Crystal	Space group	Method	Mixing energy relative to RbKAl₂H₈ and RbKGa₂H₈ in the Cmmm structure [meV atom⁻¹]
RbKAlGaH8	P2/m	PBEsol	3.746